{"formula": "triclinic Re4Al11", "sg": "P-1", "xc": "r²SCAN+rVV10", "formation energy [eV/atom]": -0.4}
{"formula": "rhombohedral ScTiN2", "sg": "R-3m", "xc": "r2SCAN", "formation energy [eV/atom]": -2.1}
{"formula": "Na3TaS4", "sg": "I-42m", "xc": "r²SCAN+rVV10", "formation energy [eV/atom]": -1.3}
{"formula": "tetragonal Rb4UO5", "sg": "I4", "xc": "r2SCAN", "formation energy [eV/atom]": -2.4}
{"formula": "ThTe2Se", "sg": "Cmcm", "xc": "r²SCAN+rVV10", "formation energy [eV/atom]": -1.2}
{"formula": "tetragonal boron nitride (BN)", "sg": "P4_2/mnm", "xc": "r²SCAN+D4", "formation energy [eV/atom]": -1.3, "experiment": "BN (hexagonal, P63/mmc): formation enthalpy = -252.5 kJ/mol (298 K)"}
{"formula": "orthorhombic IrSiP", "sg": "Pmn2_1", "xc": "vdW-DF3-opt2", "formation energy [eV/atom]": -0.6}
{"formula": "trigonal NaTlRe2O8", "sg": "P-3m1", "xc": "r²SCAN+rVV10", "formation energy [eV/atom]": -1.8}
{"formula": "orthorhombic TiVB4", "sg": "Immm", "xc": "r2SCAN", "formation energy [eV/atom]": -0.9}
{"formula": "trigonal Zr3Re4Os5", "sg": "P3m1", "xc": "r2SCAN", "formation energy [eV/atom]": -0.2}
{"formula": "hexagonal RbSc4Se5", "sg": "P-6m2", "xc": "r²SCAN+rVV10", "formation energy [eV/atom]": -1.9}
{"formula": "orthorhombic NiPt3Be2", "sg": "Cmcm", "xc": "r2SCAN", "formation energy [eV/atom]": -0.5}
{"formula": "orthorhombic LiSr2Sn3", "sg": "Pmmn", "xc": "PBE", "formation energy [eV/atom]": -0.6}
{"formula": "rhombohedral CaHg2O2", "sg": "R-3m", "xc": "r²SCAN+rVV10", "formation energy [eV/atom]": -1.5}
{"formula": "orthorhombic KBa2Ge2Cl", "sg": "Cmmm", "xc": "r2SCAN", "formation energy [eV/atom]": -1.2}
{"formula": "tetragonal Ba2Sr2Sb2O", "sg": "I4/mmm", "xc": "r2SCAN", "formation energy [eV/atom]": -1.9}